Computed values

LaPtGa2Ge in I4mm, no. 107, (101) surface, half a layer of La termination above Ga
functional: DFT-r2SCAN
γ_avg: 1.25 J m⁻²
mean direction-averaged surface stress (tensile positive): 1.3 N/m

HfZr5N3 in Cmmm, no. 65, (130) surface, HfZr2 termination above 3 N and, on the other side, 3 Zr termination above 3 N
functional: DFT-r2SCAN
γ_avg: 2.67 J m⁻²
mean direction-averaged surface stress (tensile positive): 3.0 N/m

ZrAuGa in P-6m2, no. 187, (0001) surface, Au termination above Ga and, on the other side, Zr termination above Au
functional: DFT-r2SCAN
γ_avg: 1.67 J m⁻²
mean direction-averaged surface stress (tensile positive): -1.3 N/m

SrPdAu4 in P-6m2, no. 187, (10-11) surface, Au termination above Au and SrAu2 and, on the other side, Pd termination above SrAu2
functional: DFT-r2SCAN
γ_avg: 1.05 J m⁻²
mean direction-averaged surface stress (tensile positive): 0.9 N/m

Ba4Zn3Al in Pmm2, no. 25, (011) surface, 2 Ba termination above ZnAl and, on the other side, 2 Ba termination above 2 Zn
functional: DFT-r2SCAN
γ_avg: 0.52 J m⁻²
mean direction-averaged surface stress (tensile positive): 0.6 N/m

CaP in P-62m, no. 189, (10-11) surface, half a layer of Ca termination above CaP
functional: DFT-r2SCAN
γ_avg: 0.93 J m⁻²
occupied surface-state level above the bulk VBM: 0.11 eV
mean direction-averaged surface stress (tensile positive): 0.5 N/m

Nb4Mo3Ru in Pmmm, no. 47, (011) surface, NbRu termination above NbMo and, on the other side, NbMo termination above NbMo and NbMo
functional: DFT-r2SCAN
γ_avg: 3.07 J m⁻²
mean direction-averaged surface stress (tensile positive): 2.3 N/m

Pt2Sn3 in P63/mmc, no. 194, (10-11) surface, 2 Sn termination above Pt and, on the other side, Sn termination above Sn
functional: DFT-r2SCAN
γ_avg: 0.99 J m⁻²
mean direction-averaged surface stress (tensile positive): 0.5 N/m